Simulation summary

BaAuIn2Sn (space group I4mm) | r2SCAN meta-GGA | D(EF) 0.33 per eV per atom
CuAg2O2 (space group Immm) | r²SCAN+U | formation energy from the elements -0.39 eV per atom
ThCa2H8 (space group Immm) | r²SCAN shifted to the HSE06 gap | calculated onset–gap separation (E_onset − E_gap) 1.07 eV | direct-transition absorption onset at α = 10 × 10⁴ cm⁻¹ 3.49 eV | α at 589 nm (direct transitions only) 0.00 per μm | limiting efficiency of a 0.5-micrometre-thick solar cell based on the direct absorption spectrum 1.4 %
BaMg2Al (space group Cmcm) | r2SCAN meta-GGA | barium 5d density of states at the Fermi energy per eV per barium atom 0.96 | aluminum 3p density of states at the Fermi energy per eV per aluminum atom 0.85
Ba2SbAs2 (space group P4/mbm) | r²SCAN+rVV10 | Re(ε) at 633 nm 4.2 | optical dielectric constant (imaginary part, 633 nm) 11
NiPdTe3 (space group Cmc21) | r2SCAN meta-GGA | CIELAB lightness 82 | CIELAB red-green coordinate a* 2 | b* (CIELAB color) 6 | chroma in the CIE L*a*b* colour space 6
Sc6SiSe3S2 (space group C2/m) | r2SCAN meta-GGA | B0 89 GPa
GaPtLa (space group Pnma) | r2SCAN meta-GGA | lanthanum 5d density of states at the Fermi energy per eV per lanthanum atom 0.61 | lanthanum 4f density of states at the Fermi energy per eV per lanthanum atom 0.083 | platinum 5d density of states at the Fermi energy per eV per platinum atom 0.16 | gallium 4s density of states at the Fermi energy per eV per gallium atom 0.044 | gallium 4p density of states at the Fermi energy per eV per gallium atom 0.46
Ga9Cu2Y3 (space group Immm) | r2SCAN meta-GGA | Drude plasma energy ħΩ_p 4.24 eV | root-mean-square Fermi velocity 5.75 ×10⁵ m/s | product of electrical resistivity ρ and carrier mean free path λ 17.0 ×10⁻¹⁶ Ω m² | minimum unscreened plasma frequency 3.57 eV | maximum Drude plasma frequency 4.55 eV | ρλ product along the best axis 15.2 ×10⁻¹⁶ Ω m²
Ga4Ag4Cu (space group I4/mmm) | r2SCAN meta-GGA | ε2 at 3 eV excluding the intraband (Drude) term 11 | ε2 at 5 eV excluding the intraband (Drude) term 3.2
ZnNa2Ge2S6 (space group Cc) | r2SCAN meta-GGA | per-atom electron population of the occupied Zn(3d) states 10 | occupied Zn 3d band center relative to the valence band maximum -5.68 eV | per-atom electron population of the occupied Ge(4s) states 1.2 | occupied Ge 4s band center relative to the valence band maximum -9.86 eV | per-atom electron population of the occupied Ge(4p) states 2.2 | per-atom electron population of the occupied S(3p) states 4.8
SnSb3Se6 (space group P21/m) | r²SCAN+rVV10 | shortest Sb–Se bond length 2.63 Å | shortest Sn–Se bond length 2.81 Å
Ag2MgMn2O6 (space group R-3) | r²SCAN+U | hole effective mass in the ab plane 2.1 m0 | m*h,∥c 2.7 m0
RbH2PO2 (space group Pnma) | HSE06 hybrid DFT | calculated VBM–CBM gap 6.78 eV
Sr5(BO3)3Cl (space group C2221) | r2SCAN meta-GGA | electron DOS mass mde 0.57 m0 | effective density of states in the conduction band at 300 K 1.1e+19 cm^-3 | energy difference between the first and second conduction bands 0.93 eV | hole eff. mass 3.6 m0 | m*_DOS,h 5.4 m0 | Nv at 300 K 3.2e+20 cm^-3
CrV6Si (space group Amm2) | r2SCAN meta-GGA | reflection dip wavelength λ_dip 420 nm | R at the reflectance dip 53 %